Simulation summary

* amorphous In-Ga-O with In:Ga = 1:2, O atom (bonded to 3 Ga; 2.57 Å from the defect) at an O vacancy (charge +2; the missing O was bonded to 2 Ga; nearest metals Ga at 1.9 Å, Ga at 2.7 Å, Ga at 2.8 Å, In at 2.8 Å and Ga at 3.1 Å): LAK on r²SCAN geometries (remark: such values missed their lab check; a learned potential made the glass) ¹⁷O quadrupolar coupling constant C_Q 6.28 MHz
* amorphous Ga-Zn-O with Ga:Zn = 5:1, O atom (bonded to 3 Ga; 3.23 Å from the defect) at interstitial H (charge -1; as H on metal; nearest metals Ga at 1.7 Å, Ga at 1.8 Å, Ga at 2.8 Å, Ga at 3.0 Å and Ga at 3.6 Å): HSE06 on r²SCAN geometries (remark: such values missed their lab check; a learned potential made the glass; usually not the lowest form at this charge; includes a lasting rearrangement of the glass) ¹⁷O quadrupolar coupling constant C_Q 5.06 MHz
* amorphous In-Zn-O with In:Zn = 1:2, O atom (bonded to 4 Zn; 2.91 Å from the defect) at interstitial H (charge +1; as a hydroxyl; nearest metals Zn at 2.5 Å, Zn at 2.6 Å, Zn at 2.6 Å, Zn at 2.7 Å and Zn at 2.9 Å): r2SCAN meta-GGA (remark: such values missed their lab check; a learned potential made the glass) ¹⁷O quadrupolar coupling constant C_Q -3.63 MHz, asymmetry parameter η of the electric field gradient tensor 0.52
* amorphous In-Ga-O with In:Ga = 1:5, O atom (bonded to 1 In and 2 Ga at 1.84 to 2.12 Å), no defects, quench #4: r²SCAN with semicore states (remark: such values missed their lab check; a learned potential made the glass) ¹⁷O quadrupolar coupling constant C_Q 5.42 MHz
* Ga$_2$O$_3$ in the amorphous phase, O atom (bonded to 3 Ga; 2.45 Å from the defect) at an O vacancy holding one H (charge +1; as H on metal; the missing O was bonded to 3 Ga; nearest metals Ga at 2.0 Å, Ga at 2.0 Å, Ga at 2.2 Å, Ga at 3.1 Å and Ga at 3.3 Å): LAK on r²SCAN geometries (remark: such values missed their lab check; a learned potential made the glass) ¹⁷O quadrupolar coupling constant C_Q 5.64 MHz
* amorphous In-Zn-O with In:Zn = 1:5, O atom (bonded to 1 In and 3 Zn at 1.92 to 2.08 Å), no defects, quench #5: LAK on r²SCAN geometries (remark: such values missed their lab check; a learned potential made the glass) ¹⁷O quadrupolar coupling constant C_Q 1.46 MHz
* amorphous phase of In-Ga-Zn-O with 2:3:1 cation stoichiometry, O atom (bonded to 2 In and 1 Ga at 1.83 to 2.09 Å), no defects, quench #5: r²SCAN with semicore states (remark: such values missed their lab check; a learned potential made the glass) ¹⁷O quadrupolar coupling constant C_Q 5.37 MHz
* amorphous In-Ga-O with In:Ga = 2:1, O atom (bonded to 2 In and 2 Ga at 1.98 to 2.19 Å), no defects, quench #4: r²SCAN with semicore states (remark: such values missed their lab check; a learned potential made the glass) ¹⁷O quadrupolar coupling constant C_Q 1.72 MHz
* amorphous Ga-Zn-O with Ga:Zn = 1:1, O atom (bonded to 2 Ga and 1 Zn; 3.98 Å from the defect) at an O vacancy holding one H (charge +1; as H on metal; the missing O was bonded to 2 Ga and 1 Zn; nearest metals Ga at 1.8 Å, Zn at 2.0 Å, Ga at 3.1 Å, Ga at 3.5 Å and Zn at 3.6 Å): r2SCAN meta-GGA (remark: such values missed their lab check; a learned potential made the glass) ¹⁷O quadrupolar coupling constant C_Q 4.83 MHz, asymmetry parameter η of the electric field gradient tensor 0.50
* amorphous In-Ga-O with In:Ga = 3:1, O atom (bonded to 2 In and 1 Ga at 1.95 to 2.11 Å), no defects, quench #7: r²SCAN with semicore states (remark: such values missed their lab check; a learned potential made the glass) ¹⁷O quadrupolar coupling constant C_Q 4.56 MHz
* amorphous phase of In-Ga-Zn-O with 3:2:1 cation stoichiometry, O atom (bonded to 2 In, 1 Ga and 1 Zn at 1.91 to 2.32 Å), no defects, quench #6: LAK on r²SCAN geometries (remark: such values missed their lab check; a learned potential made the glass; the sign means little, as η is near 1) ¹⁷O quadrupolar coupling constant C_Q -2.40 MHz
* amorphous Ga-Zn-O with Ga:Zn = 1:2, O atom (bonded to 1 Ga and 2 Zn; 2.90 Å from the defect) at an O vacancy (charge 0; the missing O was bonded to 1 Ga and 2 Zn; nearest metals Zn at 1.3 Å, Ga at 1.6 Å, Zn at 1.7 Å, Zn at 3.4 Å and Ga at 3.5 Å): HSE06 on r²SCAN geometries (remark: such values missed their lab check; a learned potential made the glass) ¹⁷O quadrupolar coupling constant C_Q -3.42 MHz